Compound	Case	Theory	Remark	Initial-state In 1s binding-energy shift (relative to its element's mean in the defect-free film) [eV]	Initial-state In 1s binding-energy shift (relative to the same atom without the defect) [eV]
amorphous In-Ga-Zn oxide (In:Ga:Zn = 5:1:3)	In atom (with a share of the trapped electrons; neighbours O at 2.15, 2.18, 2.18 and 2.22 Å; nearest metal In at 2.90 Å; 1.77 Å from the defect) at an O vacancy holding one H (charge -1; as H on metal; the missing O was bonded to 4 In; nearest metals In at 1.7 Å, In at 1.8 Å, In at 2.2 Å, In at 2.4 Å and Zn at 3.2 Å)	DFT-r2SCAN	not checked against measurements; a learned potential made the glass; it may ionize in a larger cell; metals trap two of the electrons, and in HSE06 such forms are almost never as stable as charge +1; without the cell's charged background, about 0.2 eV higher per unit of positive charge; with the core hole its sign may differ	0.26	0.28
non-crystalline In-Zn oxide of metal composition In:Zn = 2:1	In atom (bonded to 5 O; 3.99 Å from the defect) at interstitial H (charge +1; as a hydroxyl; nearest metals Zn at 2.4 Å, In at 2.5 Å, In at 2.6 Å, In at 2.7 Å and Zn at 2.8 Å)	DFT-r2SCAN	not checked against measurements; a learned potential made the glass; without the cell's charged background, about 0.2 eV higher per unit of positive charge; with the core hole its sign may differ	-0.22	0.04